trigonal SnS2(0001)/hexagonal MoS2(0001) heterojunction | r2SCAN+rVV10 with HSE06 band edges | valence offset (film less substrate): -1.62 eV | conduction offset (film less substrate): -0.780 eV